{"formula": "(11-20)-oriented 180° domain wall in Al0.667Mg0.167Zr0.167N with the wurtzite structure", "case": "armchair inversion domain wall, one random 240-site supercell", "xc": "r²SCAN+rVV10", "remark": "not checked against measurements", "areal energy density of the domain wall [mJ/m²]": 237, "mean barrier for uniform one-step translation of the domain wall without kinks or nuclei [mJ/m²]": 154}